Calculated properties

RPBE predicts that diffusion of the Co vacancy along the Σ11 (113)[1-10] symmetric tilt grain boundary in fluorite CoSi2 (remark: not checked against measurements) has a [1-10] migration barrier of 1.74 eV.
r2SCAN+rVV10 gives the oxygen interstitial (O_i) in the vicinity of the monolayer MoS<sub>2</sub>/a-HfO<sub>2</sub> interface (0.4 Å into the monolayer MoS2 from interface 1, bonded to 3 Hf at charge +1, bonded to 3 Hf at charge -2) (remark: one site in one model; one charge is only metastable; includes a wider rearrangement of the stack; the defect moves or rebonds away from this site; not converged with the cell's size; its depth differs with its charge; the same calculation in HSE06 missed its lab check) a trap level E<sub>t</sub>(0/-1) measured from E<sub>V</sub> of the MoS<sub>2</sub> monolayer of 2.28 eV.
HSE06 predicts that the S<sub>N</sub>-v<sub>Al</sub> associate in AlN (charge -1, spin 1/2, about C1 symmetry, nucleus: Al with 4 N at 1.87 to 1.89 Å, 1.87 Å from the atom with the most spin) (remark: the isotropic part lacks core polarization) has a ²⁷Al principal hyperfine constant A<sub>ii</sub> (smallest in magnitude) of -27.8 MHz, an aluminum-27 A-tensor principal value ranked second by magnitude of -30.8 MHz and an aluminum-27 A-tensor principal value with the largest magnitude of -31.2 MHz.
RPBE gives a lone Sb ad-atom on Ir(100) (remark: the same calculation in r2SCAN+rVV10 missed its lab check on barriers) a surface migration energy by the hopping mechanism, easiest direction of 0.989 eV.
RPBE on r2SCAN+rVV10 geometries predicts that an MFM capacitor at V = 0 (film: Pca21 Hf<sub>0.5</sub>Zr<sub>0.5</sub>O<sub>2</sub> (001), both electrodes: TiN (111) with N termination) (ordered-alloy film of 8 cation layers, rocksalt TiN strained to the film lattice, monodomain with sharp interfaces, P relative to cubic fluorite, 1/2 O added per outermost cation at the top interface, P directed toward the top electrode) (remark: not checked against measurements; an electrode reconstructed) has an E<sub>z</sub> in the film (+z along the out-of-plane polarization) of 2.3 MV/cm.
ωB97X-D3(BJ) gives the transition state of the gas-phase protolysis MoCl2F4 + HCl → MoCl3F3 + HF (singlet path) an imaginary frequency magnitude of 525 cm⁻¹ and a Hirshfeld charge of the first reactant fragment of 0.01 e.
GGA-PBEsol gives P solute at the Σ13 (431)/[-111] symmetrical tilt grain boundary of fcc Cu (solute coverage of one atom per 0.98 nm²) (remark: only its sign in r2SCAN was checked against measurements) a change in Griffith work of interfacial separation per solute atom (Rice-Wang, negative if embrittling), solute at the energetically preferred site on either fracture surface of -0.59 eV.
a collision-limit estimate on CCSD(T)//PBE0-D3(BJ) predicts that the gas-phase reaction NiCl2 → NiCl + Cl (remark: not checked against measurements; the program warned about an electronic state; a large T1 diagnostic) has a log10(k∞,max/s⁻¹) at 200 °C of -26.2, a log10(k∞,max/s⁻¹) at 300 °C of -18.7 and a log10(k∞,max/s⁻¹) at 400 °C of -13.5.
HSE06 at r2SCAN's lattice gives the Ga<sub>Al</sub>-Si<sub>Al</sub> associate in α-Al<sub>2</sub>O<sub>3</sub> (defect charge -1, C3 point symmetry) an average distance between the defect Si atom and 6 neighboring O atoms of 1.813 Å.
PBEsol (partly with r2SCAN force constants) + T-matrix and Boltzmann transport gives W on Ga's site in alpha-Ga2O3 [R-3c] (charge +3, no free-carrier scattering, 1e20 defects/cm³) (remark: the same calculation in r2SCAN missed its lab check on dopants that give free carriers) a mean rate of pure mass-difference scattering of phonons by defects at 1.5 THz of 1.1 ns⁻¹, a mean rate of pure mass-difference scattering of phonons by defects at 2 THz of 5.8 ns⁻¹, a mean rate of pure mass-difference scattering of phonons by defects at 3 THz of 110 ns⁻¹, a mean rate of pure mass-difference scattering of phonons by defects at 4 THz of 51 ns⁻¹, a mean rate of pure mass-difference scattering of phonons by defects at 6 THz of 43 ns⁻¹ and a mean rate of pure mass-difference scattering of phonons by defects at 8 THz of 35 ns⁻¹.
PBE0-D3(BJ)/SMD//B3LYP-D4 with 12 explicit outer waters predicts that the aqueous equilibrium [Au(C2H3O2)(H2O)3]²⁺ + C2H3O2⁻ ⇌ [Au(C2H3O2)2(H2O)2]⁺ + H2O (ligand, in any protonation state: acetate) (remark: the same calculation in ωB97M-V/SMD missed its lab check; the method's mean absolute error on like measurements is 3.3 log units) has a binding constant expressed as log10 K at 25 °C of 5.5.
B3LYP-D4/C-PCM with no outer waters gives the dication [Zr(C<sub>7</sub>H<sub>4</sub>O<sub>3</sub>)(H<sub>2</sub>O)<sub>6</sub>]²⁺ in water (square antiprismatic, singlet, ligand bound by 1 carboxyl O and 1 phenolic O; ligand, in any protonation state: salicylate) an O–H bond length for the most positively charged H of 0.972 Å, a ZPVE of 649.0 kJ mol⁻¹ and a number of atoms directly bonded to the zirconium atom of 8.